Calculated properties

rigid-ion Morse (force field) gives ZnMg3O4 (Pmm2, No. 25) (biaxially strained by -1.5% in the (001) plane) a volume per atom of 11.0 Å³/atom. SG4 predicts that HgMgS2 (R-3m, No. 166) has a volume per atom of 23.8 Å³/atom. SCAN+rVV10 predicts that Pt2Cu2Ti (I4/mmm, No. 139) has a volume per atom of 13.8 Å³/atom. MS2 gives PtAu (P4/nmm) a volume per atom of 15.8 Å³/atom.